HSE06+D3(BJ) gives HfZrSiGeO8 (space group Cm) a calculated band gap of 5.39 eV.